amorphous In-Ga-Zn-O (In:Ga:Zn = 1:3:2), O atom (neighbours Ga at 1.85 Å (which has 4 O), Ga at 1.87 Å (3 O), In at 2.19 Å (5 O); 2.65 Å from the defect) at an O vacancy (charge +1; the missing O was bonded to 3 In and 1 Ga; nearest metals Ga at 1.8 Å, In at 2.4 Å, In at 2.5 Å, In at 2.6 Å and Zn at 3.0 Å) / DFT-r2SCAN (remark: a learned potential made the glass; this form is never the stable one in HSE06) / net s spin on the atom (in its PAW sphere): 0.007 electrons / net p spin on the atom (in its PAW sphere): 0.042 electrons
amorphous InGaZnO4 (a-InGaZnO4), Ga atom (neighbours O at 1.81, 1.81 and 1.86 Å; nearest metal Ga at 3.16 Å; 1.88 Å from the defect) with the most spin in its sphere at an O vacancy (charge +1; the missing O was bonded to 2 In and 1 Ga; nearest metals In at 1.7 Å, Ga at 1.9 Å, In at 2.3 Å, Ga at 3.7 Å and Ga at 3.7 Å) / LAK on r²SCAN geometries (remark: a learned potential made the glass; this form is never the stable one in HSE06) / net s spin on the atom (in its PAW sphere): 0.042 electrons / net p spin on the atom (in its PAW sphere): 0.062 electrons / net d spin on the atom (in its PAW sphere): 0.013 electrons
amorphous In-Ga-Zn oxide (In:Ga:Zn = 2:1:2), In atom (neighbours O at 2.16, 2.16, 2.16 and 2.19 Å; H at 1.96 and 2.18 Å; nearest metal Zn at 3.04 Å; 1.96 Å from the defect) at an O vacancy holding two H (charge +1; as two H on metals; the missing O was bonded to 3 In and 1 Zn; nearest metals In at 2.0 Å, Zn at 2.1 Å, In at 2.3 Å, In at 2.5 Å and Zn at 3.6 Å) / LAK on r²SCAN geometries (remark: a learned potential made the glass; the structure isn't a minimum in HSE06; this form is never the stable one in HSE06) / net s spin on the atom (in its PAW sphere): -0.007 electrons / net p spin on the atom (in its PAW sphere): -0.003 electrons / net d spin on the atom (in its PAW sphere): 0.008 electrons
amorphous In-Ga-Zn oxide (In:Ga:Zn = 1:3:6), Zn atom (neighbours O at 1.92, 1.96 and 1.96 Å; nearest metal Zn at 3.02 Å; 1.78 Å from the defect) at an O vacancy (charge +1; the missing O was bonded to 1 Ga and 3 Zn; nearest metals Zn at 1.8 Å, Ga at 1.8 Å, Zn at 2.4 Å, Zn at 2.7 Å and Zn at 3.3 Å) / DFT-r2SCAN (remark: a learned potential made the glass; this form is never the stable one in HSE06) / net s spin on the atom (in its PAW sphere): 0.019 electrons / net p spin on the atom (in its PAW sphere): 0.028 electrons / net d spin on the atom (in its PAW sphere): 0.013 electrons
amorphous ternary oxide containing gallium and zinc in a mole ratio of 5 to 1, O atom (neighbours Ga at 1.80 Å (which has 4 O), Ga at 1.83 Å (3 O); 2.72 Å from the defect) at an O vacancy holding one H (charge 0; as H on metal; the missing O was bonded to 3 Ga; nearest metals Ga at 1.7 Å, Ga at 1.9 Å, Ga at 2.1 Å, Ga at 3.4 Å and Ga at 3.5 Å) / DFT-r2SCAN (remark: a learned potential made the glass; it may ionize in a larger cell; this form is never the stable one in HSE06) / net s spin on the atom (in its PAW sphere): 0.014 electrons / net p spin on the atom (in its PAW sphere): 0.074 electrons
amorphous ternary oxide containing gallium and zinc in a mole ratio of 1 to 1, Ga atom (neighbours O at 1.83, 1.85, 1.89 and 1.92 Å; nearest metal Zn at 2.93 Å; 4.14 Å from the defect) at an O vacancy (charge +1; the missing O was bonded to 1 Ga and 2 Zn; nearest metals Zn at 1.7 Å, Ga at 1.9 Å, Zn at 2.1 Å, Ga at 3.1 Å and Ga at 3.4 Å) / LAK on r²SCAN geometries (remark: a learned potential made the glass; this form is never the stable one in HSE06) / net s spin on the atom (in its PAW sphere): 0.003 electrons / net p spin on the atom (in its PAW sphere): 0.003 electrons / net d spin on the atom (in its PAW sphere): 0.001 electrons
amorphous ternary oxide containing indium and zinc in a mole ratio of 5 to 1, O atom (neighbours In at 2.18 Å (which has 5 O), In at 2.19 Å (6 O), In at 2.25 Å (5 O), In at 2.42 Å (6 O); 3.49 Å from the defect) at an O vacancy (charge +1; the missing O was bonded to 1 In and 2 Zn; nearest metals Zn at 1.8 Å, In at 2.0 Å, Zn at 2.3 Å, In at 3.1 Å and In at 3.6 Å) / DFT-r2SCAN (remark: a learned potential made the glass; it may ionize in a larger cell; this form is never the stable one in HSE06) / net s spin on the atom (in its PAW sphere): 0.004 electrons / net p spin on the atom (in its PAW sphere): 0.050 electrons
amorphous In-Ga-Zn-O (In:Ga:Zn = 1:1:2), O atom (neighbours Ga at 1.81 Å (which has 4 O), Ga at 1.86 Å (3 O), In at 2.25 Å (6 O); 2.69 Å from the defect) at an O vacancy (charge +1; the missing O was bonded to 1 In, 1 Ga and 2 Zn; nearest metals Ga at 1.7 Å, Zn at 2.2 Å, In at 2.4 Å, Zn at 2.9 Å and Ga at 3.2 Å) / LAK on r²SCAN geometries (remark: a learned potential made the glass; this form is never the stable one in HSE06) / net s spin on the atom (in its PAW sphere): 0.005 electrons / net p spin on the atom (in its PAW sphere): 0.065 electrons
amorphous In-Ga-Zn-O (In:Ga:Zn = 2:1:3), Zn atom (neighbours O at 1.86, 1.91 and 1.99 Å; H at 1.71 Å; nearest metal Zn at 2.69 Å; 1.71 Å from the defect) at interstitial H (charge 0; as H on metal; nearest metals Zn at 1.7 Å, Zn at 1.8 Å, Zn at 2.1 Å, Zn at 3.5 Å and Ga at 3.5 Å) / LAK on r²SCAN geometries (remark: a learned potential made the glass; the structure isn't a minimum in HSE06; this form is never the stable one in HSE06) / net s spin on the atom (in its PAW sphere): -0.005 electrons / net p spin on the atom (in its PAW sphere): 0.011 electrons / net d spin on the atom (in its PAW sphere): 0.043 electrons
amorphous In2O3 (a-In2O3), In atom (neighbours O at 2.07, 2.09, 2.17, 2.18 and 2.30 Å; nearest metal In at 3.14 Å; 5.12 Å from the defect) at an O vacancy holding one H (charge 0; as H on metal; the missing O was bonded to 3 In; nearest metals In at 1.6 Å, In at 2.1 Å, In at 2.4 Å, In at 3.1 Å and In at 3.8 Å) / DFT-r2SCAN (remark: a learned potential made the glass; this form is never the stable one in HSE06) / net s spin on the atom (in its PAW sphere): 0.004 electrons / net p spin on the atom (in its PAW sphere): 0.002 electrons / net d spin on the atom (in its PAW sphere): 0.001 electrons
amorphous In-Ga-Zn-O (In:Ga:Zn = 4:1:1), H atom (neighbours Ga at 1.79 Å (which has 4 O), In at 1.84 Å (5 O); nearest O at 2.47 and 2.49 Å) at an O vacancy holding one H (charge 0; as H on metal; the missing O was bonded to 1 In and 2 Ga; nearest metals In at 1.9 Å, Zn at 2.0 Å, In at 2.4 Å, In at 2.5 Å and Ga at 3.4 Å) / DFT-r2SCAN (remark: a learned potential made the glass; the structure isn't a minimum in HSE06; this form is never the stable one in HSE06) / net s spin on the atom (in its PAW sphere): 0.002 electrons
amorphous In-Ga-Zn-O (In:Ga:Zn = 2:1:1), H atom (neighbours Ga at 1.90 Å (which has 5 O); nearest O at 2.36 and 2.55 Å) with the most spin in its sphere at interstitial H (charge 0; as H on metal; nearest metals Ga at 1.9 Å, Zn at 2.6 Å, Ga at 2.7 Å, Ga at 2.8 Å and In at 2.9 Å) / LAK on r²SCAN geometries (remark: a learned potential made the glass; this form is never the stable one in HSE06) / net s spin on the atom (in its PAW sphere): 0.292 electrons
amorphous Ga-Zn oxide (Ga:Zn = 1:5), O atom (neighbours Ga at 1.81 Å (which has 4 O), Zn at 1.91 Å (3 O), Zn at 1.95 Å (4 O); 5.72 Å from the defect) at an O vacancy holding one H (charge 0; as H on metal; the missing O was bonded to 4 Zn; nearest metals Zn at 1.8 Å, Zn at 1.8 Å, Zn at 2.2 Å, Zn at 2.7 Å and Zn at 3.3 Å) / LAK on r²SCAN geometries (remark: a learned potential made the glass; it may ionize in a larger cell; this form is never the stable one in HSE06) / net s spin on the atom (in its PAW sphere): 0.002 electrons / net p spin on the atom (in its PAW sphere): 0.039 electrons
amorphous ternary oxide containing indium and zinc in a mole ratio of 1 to 1, In atom (neighbours O at 2.09, 2.12, 2.16, 2.22 and 2.58 Å; nearest metal Zn at 3.00 Å; 2.09 Å from the defect) with the most spin in its sphere at an O vacancy (charge +1; the missing O was bonded to 3 In and 1 Zn; nearest metals Zn at 1.8 Å, In at 2.1 Å, In at 2.1 Å, In at 2.9 Å and In at 3.1 Å) / DFT-r2SCAN (remark: a learned potential made the glass; it may ionize in a larger cell; this form is never the stable one in HSE06) / net s spin on the atom (in its PAW sphere): 0.049 electrons / net p spin on the atom (in its PAW sphere): 0.038 electrons / net d spin on the atom (in its PAW sphere): 0.011 electrons
amorphous ternary oxide containing indium and gallium in a mole ratio of 1 to 2, In atom (neighbours O at 2.08, 2.10, 2.13 and 2.20 Å; nearest metal Ga at 3.16 Å; 2.15 Å from the defect) at an O vacancy (charge +1; the missing O was bonded to 1 In and 2 Ga; nearest metals Ga at 1.7 Å, In at 2.1 Å, Ga at 2.5 Å, In at 3.1 Å and Ga at 3.6 Å) / HSE06 on r²SCAN geometries (remark: a learned potential made the glass; this form is never the stable one in HSE06) / net s spin on the atom (in its PAW sphere): 0.053 electrons / net p spin on the atom (in its PAW sphere): 0.044 electrons / net d spin on the atom (in its PAW sphere): 0.010 electrons
amorphous In-Ga-Zn-O (In:Ga:Zn = 4:2:3), Zn atom (neighbours O at 1.90, 1.91, 2.07 and 2.42 Å; nearest metal Zn at 2.85 Å; 2.22 Å from the defect) at an O vacancy (charge +1; the missing O was bonded to 1 In, 1 Ga and 2 Zn; nearest metals Ga at 1.9 Å, Zn at 2.2 Å, Zn at 2.2 Å, In at 2.9 Å and Ga at 3.2 Å) / LAK on r²SCAN geometries (remark: a learned potential made the glass; this form is never the stable one in HSE06) / net s spin on the atom (in its PAW sphere): 0.008 electrons / net p spin on the atom (in its PAW sphere): 0.018 electrons / net d spin on the atom (in its PAW sphere): 0.011 electrons
amorphous In-Ga-Zn-O (In:Ga:Zn = 1:2:1), Zn atom (neighbours O at 1.89, 1.92, 1.99 and 2.15 Å; nearest metal In at 2.92 Å; 4.43 Å from the defect) at interstitial H (charge 0; as H on metal; nearest metals Zn at 1.7 Å, Ga at 2.5 Å, Ga at 2.8 Å, Ga at 2.9 Å and In at 2.9 Å) / HSE06 on r²SCAN geometries (remark: a learned potential made the glass; this form is never the stable one in HSE06) / net s spin on the atom (in its PAW sphere): -0.001 electrons / net p spin on the atom (in its PAW sphere): 0.001 electrons / net d spin on the atom (in its PAW sphere): 0.003 electrons
amorphous In-Ga-Zn oxide (In:Ga:Zn = 5:1:6), H atom (neighbours Zn at 1.75 Å (which has 3 O), Zn at 1.87 Å (4 O), In at 2.24 Å (3 O); nearest O at 2.48 and 2.60 Å) at an O vacancy holding one H (charge 0; as H on metal; the missing O was bonded to 2 In and 2 Zn; nearest metals Zn at 1.9 Å, Zn at 2.1 Å, In at 2.1 Å, In at 2.3 Å and In at 3.7 Å) / DFT-r2SCAN (remark: a learned potential made the glass; this form is never the stable one in HSE06) / net s spin on the atom (in its PAW sphere): 0.082 electrons
amorphous In-Zn oxide (In:Zn = 1:2), In atom (neighbours O at 2.07, 2.09, 2.18, 2.21 and 2.28 Å; nearest metal Zn at 3.08 Å; 5.03 Å from the defect) at an O vacancy (charge +1; the missing O was bonded to 3 In and 2 Zn; nearest metals Zn at 1.8 Å, In at 2.2 Å, In at 2.4 Å, Zn at 2.5 Å and In at 2.7 Å) / LAK on r²SCAN geometries (remark: a learned potential made the glass; it may ionize in a larger cell; this form is never the stable one in HSE06) / net s spin on the atom (in its PAW sphere): 0.001 electrons / net p spin on the atom (in its PAW sphere): 0.000 electrons / net d spin on the atom (in its PAW sphere): 0.000 electrons
amorphous ternary oxide containing indium and gallium in a mole ratio of 1 to 5, Ga atom (neighbours O at 1.87, 1.87, 1.88 and 1.96 Å; nearest metal Ga at 2.92 Å; 3.53 Å from the defect) at an O vacancy holding one H (charge 0; as H on metal; the missing O was bonded to 3 Ga; nearest metals Ga at 1.7 Å, Ga at 1.8 Å, Ga at 2.2 Å, Ga at 3.4 Å and Ga at 3.5 Å) / DFT-r2SCAN (remark: a learned potential made the glass; it may ionize in a larger cell; this form is never the stable one in HSE06) / net s spin on the atom (in its PAW sphere): 0.034 electrons / net p spin on the atom (in its PAW sphere): 0.033 electrons / net d spin on the atom (in its PAW sphere): 0.010 electrons
amorphous In-Ga-Zn-O (In:Ga:Zn = 1:4:1), Ga atom (neighbours O at 1.86, 1.88, 1.88, 2.10 and 2.12 Å; nearest metal Ga at 2.88 Å; 5.93 Å from the defect) at an O vacancy holding one H (charge 0; as H on metal; the missing O was bonded to 2 Ga; nearest metals Ga at 1.8 Å, Ga at 2.5 Å, Zn at 2.7 Å, Ga at 2.8 Å and Zn at 3.0 Å) / LAK on r²SCAN geometries (remark: a learned potential made the glass; this form is never the stable one in HSE06) / net s spin on the atom (in its PAW sphere): 0.004 electrons / net p spin on the atom (in its PAW sphere): 0.003 electrons / net d spin on the atom (in its PAW sphere): 0.001 electrons